Computed values

## CrGe2S3 in Immm
PET-OMat-S (machine-learned potential) results
mean atomic volume: 18.7 Å^3/atom

## RuCoNi intermetallic in P21/m, (001) facet, 12.3 Å thick layer
DFT-PBEsol results
magnetic moment per atom: 0.59 μ_B/atom